We ran r²SCAN on AgS2O6F2 (P21/c) and found that its average frequency weighted by the Ag partial VDOS is 129 cm^-1, its average frequency weighted by the S partial VDOS is 660 cm^-1, its average frequency weighted by the O partial VDOS is 504 cm^-1 and its average frequency weighted by the F partial VDOS is 340 cm^-1.
When Sr3InRhO6 (R-3c, #167) is calculated with r²SCAN, the square root of the c-axis mean-square displacement (MSD) of O at 298 K is 0.078 Å and the u_rms,⊥c(O, 298 K) is 0.082 Å.
We ran r²SCAN on Sr2CuO2Cl2 (I4/mmm) (at 600 K) and found that its median vg of heat-carrying phonons along the κ_max direction is 2.5 km/s and its median τ of heat-carrying phonons along the κ_max direction is 2.3 ps.
We ran r²SCAN+SOC on positive charge carriers (holes) in Ca3V2O8 (C2/m, #12) and found that its Seebeck coefficient S at T = 900 K and doping concentration 1e+18 cm⁻³ is 840 μV/K, its Seebeck coefficient S at T = 900 K and doping concentration 1e+19 cm⁻³ is 642 μV/K, its Seebeck coefficient S at T = 900 K and doping concentration 1e+20 cm⁻³ is 444 μV/K and its Seebeck coefficient S at T = 900 K and doping concentration 1e+21 cm⁻³ is 250 μV/K.
We ran r²SCAN+rVV10 on LiBaSb (P6_3/mmc, #194) and found that its heat capacity per unit mass at constant volume and 298 K is 0.264 kJ/(kg K).
We ran r²SCAN on α-Gd2NCl3 and found that its √⟨u_a²⟩ of Gd at 298 K is 0.082 Å, its √⟨u_b²⟩ of Gd at 298 K is 0.085 Å, its square root of the c-axis mean-square displacement (MSD) of Gd at 298 K is 0.087 Å, its √⟨u_a²⟩ of N at 298 K is 0.085 Å, its √⟨u_b²⟩ of N at 298 K is 0.091 Å and its square root of the c-axis mean-square displacement (MSD) of N at 298 K is 0.083 Å.
We ran HSE06+SOC on electron transport in BaGe (Cmcm, #63) and found that its Seebeck coefficient S at T = 900 K and doping concentration 1e+18 cm⁻³ is -16 μV/K, its Seebeck coefficient S at T = 900 K and doping concentration 1e+19 cm⁻³ is -16 μV/K, its Seebeck coefficient S at T = 900 K and doping concentration 1e+20 cm⁻³ is -20 μV/K and its Seebeck coefficient S at T = 900 K and doping concentration 1e+21 cm⁻³ is -46 μV/K.
When C5H12CuIN2S (P-1) is calculated with r²SCAN and r²SCAN+rVV10, the frequency of the highest polar LO mode is 3158 cm^-1.
When Rb3K2PuO6 (C2/m, #12) is calculated with r²SCAN (remark: has imaginary modes), the most negative vibrational frequency of the lattice is -10 cm^-1 and the largest phonon frequency in the Brillouin zone is 649 cm^-1.
When Na6CaI8 (Fm-3m, #225) is calculated with r²SCAN+rVV10, the largest phonon frequency in the Brillouin zone is 205 cm^-1, the maximum ωLO(Γ) is 205 cm^-1, the arithmetic mean of the phonon frequencies is 98 cm^-1, the first-moment Debye temperature is 187 K, the largest gap in the phonon spectrum is 30 cm^-1 and the zero-point vibrational energy is 18.2 meV per atom.
When K2Be2Si6O15 (Cmc2_1, #36) is calculated with r²SCAN, the frequency of the strongest IR mode is 1042 cm^-1, the integrated IR intensity (strongest peak) is 2648 km/mol, the summed IR intensity ΣI_IR is 18523 km/mol and the frequency of the highest polar LO mode is 1252 cm^-1.
When half-Heusler TiCoSb is calculated with r²SCAN, the hole polaron coupling constant α is 0.42 and the Fröhlich α for electrons is 0.53.
When Ba3In2P4 (C2/c, #15) is calculated with r²SCAN+rVV10, the mean on-site interatomic force constant (IFC) for Ba is 61 N/m, the mean on-site interatomic force constant (IFC) for In is 124 N/m and the mean on-site interatomic force constant (IFC) for P is 102 N/m.
We ran r²SCAN+U on CaMnP2O7 (P-1, #2) (at 600 K) and found that its lattice thermal conductivity κL is 1.6 W m⁻¹ K⁻¹, its kL (no isotope scattering) is 1.6 W m⁻¹ K⁻¹, its lattice thermal conductivity at a grain size of 100 nm is 1.5 W m⁻¹ K⁻¹, its lattice thermal diffusivity is 0.51 mm²/s, its constant-volume heat capacity is 3.03 MJ/(m³ K) and its anharmonic phonon linewidth as a percentage of phonon frequency (weighted by heat capacity) is 5.9.
We ran r²SCAN on cubic perovskite NdAlO3 (Pm-3m) (remark: has imaginary modes) and found that its most negative vibrational frequency of the lattice is -191 cm^-1, its largest phonon frequency in the Brillouin zone is 825 cm^-1 and its maximum ωLO(Γ) is 786 cm^-1.
When ThOSe (P4/nmm, #129) is calculated with r²SCAN, the frequency of the highest polar LO mode is 560 cm^-1.
When Ta8W (I4/mmm) is calculated with r²SCAN, the unscreened plasma energy ħω_pl is 6.9 eV, the ⟨v_F²⟩^(1/2) is 0.55 ×10⁶ m/s, the density of states at the Fermi level for both spins is 1.07 per eV per atom, the electron-phonon interaction constant λel-ph is 0.81, the electron–phonon transport coupling constant λtr is 0.75 and the phonon energy at which the cumulative transport electron-phonon coupling reaches half its total is 14 meV.
When CuAlS2 (P-4m2) is calculated with r²SCAN, the average frequency weighted by the Cu partial VDOS is 118 cm^-1, the average frequency weighted by the Al partial VDOS is 322 cm^-1 and the average frequency weighted by the S partial VDOS is 283 cm^-1.
We ran r²SCAN on Ag3PO4 (Pmn2_1, #31) and found that its electron Fröhlich coupling constant is 2.16, its stabilisation energy of the electron polaron is 74 meV, its electron polaron effective mass is 0.62 mₑ, its dimensionless Fröhlich hole–phonon coupling constant is 6.16 and its mean LO phonon frequency ωLO is 33 meV.
When Al2GeSe (I-42d, #122) is calculated with r²SCAN, the stiffness coefficient c11 is 93.1 GPa, the stiffness coefficient c12 is 49.4 GPa, the stiffness coefficient c13 is 45.7 GPa, the stiffness coefficient c33 is 99.7 GPa, the stiffness coefficient c44 is 45.2 GPa and the stiffness coefficient c66 is 48.6 GPa.
We ran HSE06+SOC on electron transport in RbC2N7O6 (P-1, #2) (remark: The electrons are so heavy that they may hop rather than move in bands, which the calculation assumes) and found that its Seebeck coefficient S at T = 900 K and doping concentration 1e+18 cm⁻³ is -799 μV/K, its Seebeck coefficient S at T = 900 K and doping concentration 1e+19 cm⁻³ is -600 μV/K, its Seebeck coefficient S at T = 900 K and doping concentration 1e+20 cm⁻³ is -402 μV/K and its Seebeck coefficient S at T = 900 K and doping concentration 1e+21 cm⁻³ is -204 μV/K.
When C8H10FeO4 (P-1, #2) is calculated with r²SCAN+rVV10, the average frequency weighted by the Fe partial VDOS is 217 cm^-1, the average frequency weighted by the H partial VDOS is 1692 cm^-1, the average frequency weighted by the C partial VDOS is 879 cm^-1 and the average frequency weighted by the O partial VDOS is 506 cm^-1.
We ran r²SCAN on PrY3S6 (P2_1/m, #11) (at 600 K) and found that its phonon frequency at which cumulative κ_lat reaches 50% of the total is 50 cm^-1 and its phonon frequency at which cumulative κ_lat reaches 90% of the total is 125 cm^-1.
We ran r²SCAN+SOC on InSbTe2 (R3m, #160) (remark: The undoped crystal's own electrons and holes change the coefficient by 10 μV/K or more up to 10²⁰ per cm³ at 300 K, up to 10²⁰ at 600 K and up to 10²⁰ at 900 K, and the second set's often at heavier doping and lower temperature too. Those values hang on the overlap, and on giving electrons and holes the same relaxation time. r2SCAN can close a real gap. HSE06 gives these bands no gap) and found that its 300 K conductivity-to-relaxation-time ratio (undoped) is 14 ×10¹⁸ per Ω m s, its 600 K conductivity-to-relaxation-time ratio (undoped) is 21 ×10¹⁸ per Ω m s and its 900 K conductivity-to-relaxation-time ratio (undoped) is 30 ×10¹⁸ per Ω m s.